GGA-PBEsol gives the (110) facet of LaScAgGa in F-43m (7.6 Å thick) a theoretical E_gap of 0.00 eV.

r²SCAN+SOC predicts that the (100) surface of Hf2Ti2BiSb in I4mm (4.0 Å film) has a theoretical E_gap of 0.00 eV.